First-principles data

DD-PBE0 on HSE06 geometries predicts that Cu on Zn's site next to Li on Zn's site in wurtzite ZnO (P63mc) (charge 0, spin 1, about Cs symmetry, nucleus: Cu with 4 O at 1.85 to 1.92 Å, part of the defect and with the most spin) (remark: transition-metal guests' couplings missed their lab check; much of the isotropic part may be the PAW potential's error; the orbital term is left out, and may be large) has a ⁶³Cu isotropic hyperfine constant of -266 MHz. DFT-HSE06 predicts that Sc on Hf's site next to interstitial Cu in monoclinic HfO2 (P21/c) (charge -1, spin 1/2, about C1 symmetry, nucleus: Cu with 3 O at 1.94 to 2.27 Å, 1 Sc at 2.58 Å and 3 Hf at 2.58 to 2.75 Å, part of the defect and with the most spin) (remark: transition-metal guests' couplings missed their lab check; this charge is never the stable one) has a ⁶³Cu isotropic hyperfine constant of 1939 MHz and an anisotropic part (A∥ − A<sub>iso</sub>)/2 of the ⁶³Cu hyperfine interaction of 45.4 MHz. r2SCAN on HSE06 geometries gives magnesium incorporated on the aluminum sublattice complexed with copper at an interstitial site in sapphire (Al<sub>2</sub>O<sub>3</sub>) (charge -1, spin 1/2, about C3 symmetry, nucleus: Cu with 2 Al at 2.12 to 2.35 Å and 6 O at 2.14 to 2.18 Å, part of the defect, 2.12 Å from the atom with the most spin) (remark: transition-metal guests' couplings missed their lab check; this charge is never the stable one) a ⁶³Cu isotropic hyperfine constant of 2384 MHz and an anisotropic part (A∥ − A<sub>iso</sub>)/2 of the ⁶³Cu hyperfine interaction of 77.3 MHz. r2SCAN on HSE06 geometries gives sulfur incorporated on the oxygen sublattice complexed with copper at an interstitial site in quartz (SiO<sub>2</sub>) (P3<sub>2</sub>21) (charge 0, spin 1/2, about C1 symmetry, nucleus: Cu with 2 O at 2.15 to 2.22 Å, 1 S at 2.22 Å and 1 Si at 2.26 Å, part of the defect and with the most spin) (remark: transition-metal guests' couplings missed their lab check; this charge is never the stable one; much of the isotropic part may be the PAW potential's error; the orbital term is left out, and may be large) a ⁶³Cu isotropic hyperfine constant of 1432 MHz.